DFT results

Crystal	System	Functional	Remark	Decadic logarithm of the ZPVE-corrected rate constant of the reverse reaction in s⁻¹ at 125 °C	Decadic logarithm of the ZPVE-corrected rate constant of the reverse reaction in s⁻¹ at 400 °C
near-interface Si dangling bond with three O back-bonds at SiO2/Si(001)	3.1 Å into the amorphous SiO2 from interface 1, total charge 0, reaction: Si• + H2O → Si-OH + H	r2SCAN+rVV10 + transition-state theory with a kT/h prefactor	one path at one site in one model; the bonds that change differ from those named; the released atom ends up bonded, not free; not checked against measurements	-4.5	2.8
an As dangling bond (backed by two Ga) near the interface of Al2O3 on As-terminated GaAs(001)	0.7 Å into the GaAs from interface 1, the upper As-terminated (001) face of GaAs against Al2O3, total charge +1, reaction: As-H + H in a bond of the channel → bare As + H2	HSE06 + transition-state theory with a kT/h prefactor	one path at one site in one model; the bonds that change differ from those named; more than one step, with one saddle converged; only one step of a longer route, starting from an intermediate; not checked against measurements	-5.4	2.3